Simulation summary

orthorhombic Bi₂OS₂ [Ibam], arsenic-for-bismuth substitution, 1 out of 12 | HSE (remark: doubtful: the cells may differ in a second way, such as a distortion that only some of them made, so their differences needn't come from the stated change) | energy of substitution 0.14 eV
HfZrV4 [F-43m], Ti substituting for Hf, 1 in 4 | GGA-PBEsol | energy of substitution 0.20 eV
monoclinic Sn₂Ge₃S₂Se₃ [Cm], gallium-for-germanium substitution (site 1 of 3), 1 out of 9 | LDA (remark: doubtful: it includes the strain energy of another functional's geometry) | energy of substitution -0.06 eV
tetragonal La₂Rh₄Ge₃Si [P4̄m2], gold-for-rhodium substitution (site 1 of 3), 1 out of 16 | GGA-PBEsol | energy of substitution 0.96 eV
tetragonal TiAgZn₆ [P4/mmm], magnesium-for-titanium substitution, 1 out of 4 | HSE | energy of substitution 0.82 eV
Sc2S3 [Fddd], Na substituting for Sc (site 1 of 2), 1 in 16 | SevenNet-l3i5 (machine-learned potential) | energy of substitution 4.38 eV
Co2FeAl [Fm-3m], Cd substituting for Al, 1 in 8 | HSE (remark: doubtful: it includes the strain energy of another functional's geometry) | energy of substitution 2.60 eV
monoclinic Zn₃Ta₂O₈ [C2/c], germanium-for-zinc substitution (site 1 of 2), 1 out of 6 | r2SCAN+D3(BJ) | energy of substitution 2.24 eV
trigonal GaAl₂AsSb₂ [P3m1], tin-for-aluminum substitution (site 1 of 4), 1 out of 16 | HSE (remark: doubtful: it includes the strain energy of another functional's geometry) | energy of substitution 1.33 eV
In3SnBi [P-1], Sb substituting for Sn, 1 in 6 | GGA-PBEsol | energy of substitution 0.07 eV
rhombohedral PtPd₃Ga₄ [R3], gold-for-palladium substitution, 1 out of 12 | PET-OMat-S (machine-learned potential) | energy of substitution 0.98 eV
cubic Hf₃Zn₃N [Fd3̄m], aluminum-for-zinc substitution (12-fold site), 1 out of 12 | AM05 (remark: doubtful: it includes the strain energy of another functional's geometry) | energy of substitution -0.31 eV
monoclinic Ba₂GeP₂ [P2₁/c], tin-for-germanium substitution, 1 out of 8 | r²SCAN | energy of substitution 0.33 eV
cubic Ca₃Ag₈ [Im3̄m], gold-for-silver substitution (6-fold site), 1 out of 32 | r²SCAN | energy of substitution -0.66 eV
orthorhombic SrY₂O₄ [Cmcm], sodium-for-strontium substitution, 1 out of 4 | r2SCAN+D3(BJ) (remark: doubtful: it includes the strain energy of another functional's geometry) | energy of substitution 4.96 eV
CaAu2Al [R-3m], Mg substituting for Ca, 1 in 8 | PET-MAD-S 1.6 (machine-learned potential) | energy of substitution 1.33 eV
AlB2-type MgB₂, sodium-for-magnesium substitution, 1 out of 8 | HSE | energy of substitution 1.82 eV
Y5As3 [P-31m], Si substituting for As, 1 in 18 | GGA-PBEsol | energy of substitution 1.07 eV
Nb₂AlC MAX phase [P6₃/mmc], gold-for-aluminum substitution, 1 out of 8 | rev-vdW-DF2 (remark: doubtful: it includes the strain energy of another functional's geometry) | energy of substitution 0.61 eV
YPd4Au3 [Pmma], Ag substituting for Pd (site 1 of 2), 1 in 16 | GGA-PBEsol | energy of substitution 0.36 eV
rhombohedral Au₃AgSn₃ [R3̄], cadmium-for-silver substitution, 1 out of 4 | HSE | energy of substitution -0.07 eV
tetragonal Zr₂NbPt₉ [P4/mmm], copper-for-platinum substitution (site 2 of 4), 1 out of 18 | optPBE-vdW (remark: doubtful: it includes the strain energy of another functional's geometry) | energy of substitution 1.44 eV
trigonal Ti₂SiMoC₄ [P3m1], gallium-for-silicon substitution (site 1 of 2), 1 out of 6 | r2SCAN+rVV10 (remark: doubtful: it includes the strain energy of another functional's geometry) | energy of substitution 0.55 eV
cubic TaCoSi [F4̄3m], niobium-for-tantalum substitution, 1 out of 8 | HSE (remark: doubtful: it includes the strain energy of another functional's geometry) | energy of substitution -0.02 eV
two-layer pseudowollastonite (CaSiO3) [C2/c], Nb substituting for Si (site 1 of 2), 1 in 6 | GGA-PBEsol (remark: doubtful: two programs disagree under PBEsol) | energy of substitution 3.19 eV
orthorhombic Ta₁₀Ge₅Si [F222], tungsten-for-tantalum substitution (4-fold site), 1 out of 20 | MACE-MPA-0 (machine-learned potential) | energy of substitution 0.32 eV
trigonal Ga₅AlP₃As₃ [P3m1], zinc-for-gallium substitution (site 1 of 5), 1 out of 15 | PET-OMat-S+D3(BJ) (machine-learned potential) | energy of substitution 0.58 eV
NpSi2 [C2/c], Ca substituting for Np, 1 in 8 | MACE-MPA-0 (machine-learned potential) | energy of substitution -0.07 eV
cubic Y₃AlN [Pm3̄m], silicon-for-aluminum substitution, 1 out of 8 | HSE | energy of substitution 0.09 eV
CrVO4-type TlPO₄, indium-for-thallium substitution, 1 out of 6 | r²SCAN | energy of substitution -2.94 eV
monoclinic Au₈Ga₃Sn₂ [C2/m], zinc-for-gallium substitution (8-fold site), 1 out of 6 | r²SCAN | energy of substitution 0.01 eV
orthorhombic MgCd₃SeTe₃ [Amm2], antimony-for-selenium substitution, 1 out of 4 | LDA (remark: doubtful: it includes the strain energy of another functional's geometry) | energy of substitution 1.85 eV